{"formula": "Sn4GeS5Se5", "case": "neutral S vacancy (site 2 of 5) in a sheet, 30-atom cell", "xc": "N12", "remark": "doubtful", "valence band maximum below the vacuum level [eV]": 5.91}